Calculated properties

Si-H bond oxidation of an edge SiH-H on an H-terminated ten-silicon cage cluster representing Si(100), by aqueous H2O2 with NH3, 3 further explicit waters, etchant at 1 mol/L, its parts already together, multistep oxidation by ωB97M-V/SMD//B3LYP-D4 (remark: this method missed its lab check; probably too high, as this functional overestimates saddles with a long O-O bond) → Gibbs energy of activation at 25 °C taken as the largest increase from the reactants or any preceding minimum 108.8 kJ mol⁻¹, log10(k_Eyring/s⁻¹) per bond at 25 °C with 1 mol/L pre-associated etchant -6.3
the aqueous cleavage of the Si-N bond of SiF2-NH in the ring SiF2NH(SiH2NH)3 (a cluster model of silicon nitride) by OH⁻, 3 further explicit waters, etchant at 1 mol/L, an alternative to the lowest path found, associative path by r2SCAN-D4/SMD//B3LYP-D4 (remark: this method missed its lab check; ωB97M-V's Si-N barriers are far below those from measured etch rates) → Gibbs energy of activation at 25 °C taken as the largest increase from the reactants or any preceding minimum 54.6 kJ mol⁻¹
the aqueous cleavage of the Hf-O bond of Hf(OH)3-OZr(OH)3 (a cluster model of doped or mixed HfO2) by HCl, 3 further explicit waters, etchant at 1 mol/L, its parts already together, a path on which the metal first binds the new group by LC-ωPBE-D3(BJ)/SMD//B3LYP-D4 (remark: this method missed its lab check; the metal has fewer neighbors than in many solids, so may react far more easily than its film; the metal may hold too few waters; ωB97M-V's barriers on metals are below measured ones; forms with a further bridge, which can be much lower, were left out) → Gibbs energy of activation at 25 °C taken as the largest increase from the reactants or any preceding minimum 57.8 kJ mol⁻¹, log10(k_Eyring/s⁻¹) per bond at 25 °C with 1 mol/L pre-associated etchant 2.7
aqueous cleavage of the Si-O bond of Si(CH=CH2)(CH3)2-OSiH3 (a cluster model of a silylated oxide or low-k film) by water (helped by H3PO4), 3 further explicit waters, etchant at 1 mol/L, associative path by PBE0-D3(BJ)/SMD//B3LYP-D4 (remark: this method missed its lab check) → Gibbs energy of activation at 25 °C taken as the largest increase from the reactants or any preceding minimum 103.9 kJ mol⁻¹, log10 of the per-bond transition state theory rate in s⁻¹ at 25 °C in 1 M etchant -5.4
the aqueous cleavage of the Ge-O bond of Ge(OH)-OGeOH (a cluster model of GeO) by OH⁻, 3 further explicit waters, etchant at 1 mol/L, associative path by PBE0-D3(BJ)/SMD//B3LYP-D4 (remark: this method missed its lab check) → Gibbs energy of activation at 25 °C taken as the largest increase from the reactants or any preceding minimum 70.0 kJ mol⁻¹, log10 of the per-bond transition state theory rate in s⁻¹ at 25 °C in 1 M etchant 0.5
Ge–O bond cleavage in GeF3-OGe(OH)3 (a cluster model of GeO2) by H2O2 in aqueous solution with the reagent's O–O bond left intact, 3 further explicit waters, etchant at 1 mol/L, associative path by PBE0-D3(BJ)/SMD//B3LYP-D4 (remark: this method missed its lab check) → largest free energy barrier at 25 °C measured from the reactants or any preceding on- or off-pathway minimum 40.3 kJ mol⁻¹, log10 of the per-bond transition state theory rate in s⁻¹ at 25 °C in 1 M etchant 5.7
Si–H bond-breaking reaction of the model silicon cluster Si(SiH3)3-H with HF2⁻ in water, 4 further explicit waters, etchant at 1 mol/L, an alternative to the lowest path found, direct path with no adduct by LC-ωPBE-D3(BJ)/SMD//B3LYP-D4 (remark: this method missed its lab check) → Gibbs energy of activation at 25 °C taken as the largest increase from the reactants or any preceding minimum 89.3 kJ mol⁻¹
nucleophilic cleavage of the Si–Br bond in Si(SiH3)3–Br (a cluster model for Si following a halogen etch) by the F⁻ anion in aqueous media, 1 further explicit water, etchant at 1 mol/L, associative path by LC-ωPBE-D3(BJ)/SMD//B3LYP-D4 (remark: this method missed its lab check; rough, as its top isn't a saddle; with so few waters the barrier may be far off) → Gibbs energy of activation at 25 °C taken as the largest increase from the reactants or any preceding minimum 29.1 kJ mol⁻¹, log10 of the per-bond transition state theory rate in s⁻¹ at 25 °C in 1 M etchant 7.7
Si–N scission by HF(aq) at SiF2-NH in cyclo-SiF2NH(SiH2NH) (Si3N4 cluster model), 3 further explicit waters, etchant at 1 mol/L, a second alternative to the lowest path found, associative path by ωB97M-V/C-PCM//B3LYP-D4 (remark: this method missed its lab check; ωB97M-V's Si-N barriers are far below those from measured etch rates) → Gibbs energy of activation at 25 °C taken as the largest increase from the reactants or any preceding minimum 76.5 kJ mol⁻¹
HfF3-NH2 + H2O reaction (aq, Hf–N cleavage, cluster model of oxidized Hf nitride surface), 3 further explicit waters, in pure water, hydrolysis by ωB97M-V/C-PCM//B3LYP-D4 (remark: this method missed its lab check; the metal has fewer neighbors than in many solids, so may react far more easily than its film; the metal may hold too few waters; ωB97M-V's barriers on metals are below measured ones) → Gibbs energy of activation at 25 °C taken as the largest increase from the reactants or any preceding minimum 43.0 kJ mol⁻¹, log10(k_Eyring/s⁻¹) per bond at 25 °C in pure water 5.3
the aqueous cleavage of the Si-Si bond of SiH2F-SiH3 (a cluster model of silicon) by acid hydrolysis with H3O⁺, 3 further explicit waters, etchant at 1 mol/L, an alternative to the lowest path found, direct path with no adduct by PBE0-D3(BJ)/SMD//B3LYP-D4 (remark: this method missed its lab check; probably too high, as the hydronium must stay beside the bond) → Gibbs energy of activation at 25 °C taken as the largest increase from the reactants or any preceding minimum 152.5 kJ mol⁻¹
the aqueous cleavage of the Si-O bond of Si(OH)3-OGe(OH)3 (a cluster model of SiGe's oxide) by H3PO4 with H3O⁺, 3 further explicit waters, etchant at 1 mol/L, its parts already together, associative path by PBE0-D3(BJ)/SMD//B3LYP-D4 (remark: this method missed its lab check) → Gibbs energy of activation at 25 °C taken as the largest increase from the reactants or any preceding minimum 57.0 kJ mol⁻¹, log10(k_Eyring/s⁻¹) per bond at 25 °C with 1 mol/L pre-associated etchant 2.8
aqueous H2O2/F⁻ oxidation of the Si-H bond, with Si(SiH3)(OH)2-H as a cluster model of silicon, 3 further explicit waters, etchant at 1 mol/L, its parts already together, an alternative to the lowest path found, multistep oxidation by r2SCAN-D4/SMD//B3LYP-D4 (remark: this method missed its lab check) → Gibbs energy of activation at 25 °C taken as the largest increase from the reactants or any preceding minimum 55.5 kJ mol⁻¹
H3PO4-aided aqueous hydrolysis of Si-O in Si(CH2CH2CF3)(OH)2-OSiH3, a cluster model of a low-κ film or a silane monolayer, 3 further explicit waters, etchant at 1 mol/L, an alternative to the lowest path found, associative path by r2SCAN-D4/SMD//B3LYP-D4 (remark: this method missed its lab check) → Gibbs energy of activation at 25 °C taken as the largest increase from the reactants or any preceding minimum 88.2 kJ mol⁻¹
cleavage of the Si-N bond in Si(OH)3-NHSi(OH)3 (Si3N4 cluster model) by aqueous HF in the presence of H3PO4, 3 further explicit waters, etchant at 1 mol/L, its parts already together, associative path by ωB97M-V/C-PCM//B3LYP-D4 (remark: this method missed its lab check; rough, as its top isn't a saddle; ωB97M-V's Si-N barriers are far below those from measured etch rates) → Gibbs energy of activation at 25 °C taken as the largest increase from the reactants or any preceding minimum 38.6 kJ mol⁻¹, log10(k_Eyring/s⁻¹) per bond at 25 °C with 1 mol/L pre-associated etchant 6.0
the aqueous cleavage of the Si-Cl bond of Si(SiH3)3-Cl (a cluster model of silicon after a halogen's etch) by HF, 3 further explicit waters, etchant at 1 mol/L, associative path by ωB97M-V/SMD//B3LYP-D4 (remark: this method missed its lab check; a lower path may exist) → Gibbs energy of activation at 25 °C taken as the largest increase from the reactants or any preceding minimum 26.6 kJ mol⁻¹, log10 of the per-bond transition state theory rate in s⁻¹ at 25 °C in 1 M etchant 8.1, log10 k_Eyring (second order, per bond, k in L mol⁻¹ s⁻¹, dilute limit, 25 °C) 8.1
oxidation of the Si–Ge bond in SiH(GeH3)2-GeH3 (a cluster model of SiGe) by aqueous H2O2 in the presence of F⁻, 3 further explicit waters, etchant at 1 mol/L, its parts already together, multistep oxidation by ωB97M-V/SMD//B3LYP-D4 (remark: this method missed its lab check; ωB97M-V's barriers for Ge and SiGe are far above those from measured etch rates) → Gibbs energy of activation at 25 °C taken as the largest increase from the reactants or any preceding minimum 110.2 kJ mol⁻¹, log10(k_Eyring/s⁻¹) per bond at 25 °C with 1 mol/L pre-associated etchant -6.5
H3PO4-facilitated splitting of the Si–N linkage of Si(NHSiH3)(OH)2-NHSiH3 (a molecular model of silicon nitride) by water in aqueous media, 3 further explicit waters, etchant at 1 mol/L, associative path by r2SCAN-D4/SMD//B3LYP-D4 (remark: this method missed its lab check; another of the molecules may react from a side branch more easily; ωB97M-V's Si-N barriers are far below those from measured etch rates) → Gibbs energy of activation at 25 °C taken as the largest increase from the reactants or any preceding minimum 46.5 kJ mol⁻¹, log10 of the per-bond transition state theory rate in s⁻¹ at 25 °C in 1 M etchant 4.7
aqueous-phase acidic Si–F hydrolysis with H3O⁺ in a Si(SiH3)3–F cluster representing silicon after halogen etching, 6 further explicit waters, etchant at 1 mol/L, an alternative to the lowest path found, associative path by PBE0-D3(BJ)/SMD//B3LYP-D4 (remark: this method missed its lab check; rough, as a constrained structure stands in for a saddle; probably too high, as the hydronium must stay beside the bond) → Gibbs energy of activation at 25 °C taken as the largest increase from the reactants or any preceding minimum 70.8 kJ mol⁻¹
H3PO4-facilitated splitting of the Si–N linkage of SiF3-NHSi(OH)3 (a molecular model of silicon nitride) by water in aqueous media, 3 further explicit waters, etchant at 1 mol/L, associative path by LC-ωPBE-D3(BJ)/SMD//B3LYP-D4 (remark: this method missed its lab check; ωB97M-V's Si-N barriers are far below those from measured etch rates) → Gibbs energy of activation at 25 °C taken as the largest increase from the reactants or any preceding minimum 66.7 kJ mol⁻¹, log10 of the per-bond transition state theory rate in s⁻¹ at 25 °C in 1 M etchant 1.1
wet-etch step in which aqueous F⁻ breaks the Si-N bond of the SiCN cluster model SiF3-NHCH3, 3 further explicit waters, etchant at 1 mol/L, an alternative to the lowest path found, associative path by PBE0-D3(BJ)/SMD//B3LYP-D4 (remark: this method missed its lab check; ωB97M-V's Si-N barriers are far below those from measured etch rates) → Gibbs energy of activation at 25 °C taken as the largest increase from the reactants or any preceding minimum 43.4 kJ mol⁻¹
HCl-induced cleavage of the Sn-O bond in the Sn(OH)3-OIn(OH)2(H2O) cluster model of an In, Ga, Zn or Sn oxide (e.g. IGZO or ITO), in aqueous solution, 3 further explicit waters, etchant at 1 mol/L, its parts already together, a path on which the metal first binds the new group by ωB97M-V/C-PCM//B3LYP-D4 (remark: this method missed its lab check; the metal has fewer neighbors than in many solids, so may react far more easily than its film; the metal may hold too few waters; ωB97M-V's barriers on metals are below measured ones; forms with a further bridge, which can be much lower, were left out) → Gibbs energy of activation at 25 °C taken as the largest increase from the reactants or any preceding minimum 41.4 kJ mol⁻¹, log10(k_Eyring/s⁻¹) per bond at 25 °C with 1 mol/L pre-associated etchant 5.5
aqueous-phase reaction of HF plus HCl with the low-k SiCOH model cluster Si(OSiH3)(CH3)2–OSiH3 that breaks the Si–O bond, 3 further explicit waters, etchant at 1 mol/L, its parts already together, associative path by r2SCAN-D4/SMD//B3LYP-D4 (remark: this method missed its lab check) → Gibbs energy of activation at 25 °C taken as the largest increase from the reactants or any preceding minimum 77.7 kJ mol⁻¹, log10(k_Eyring/s⁻¹) per bond at 25 °C with 1 mol/L pre-associated etchant -0.8
aqueous oxidation of the Si-H bond of Si-H on the dimer of a nine-atom cage cut from Si(100) and capped with H (a cluster model of silicon) by H2O2 with HF, 3 further explicit waters, etchant at 1 mol/L, its parts already together, one-step oxidation by r2SCAN-D4/SMD//B3LYP-D4 (remark: this method missed its lab check) → Gibbs energy of activation at 25 °C taken as the largest increase from the reactants or any preceding minimum 97.2 kJ mol⁻¹, log10(k_Eyring/s⁻¹) per bond at 25 °C with 1 mol/L pre-associated etchant -4.2